DFT results

With HSE06 hybrid DFT, we obtain for tetragonal FeNi6Pd [P4/mmm] a calculated band gap of 0.00 eV.

With HSE06 hybrid DFT, we obtain for elpasolite Rb2NaBiF6 a calculated band gap of 6.41 eV.

With HSE06 hybrid DFT, we obtain for rhombohedral FeAuF6 [R-3] a calculated band gap of 2.69 eV.

With HSE06 hybrid DFT, we obtain for triclinic C7H7N3O2S [P-1] a calculated band gap of 2.60 eV.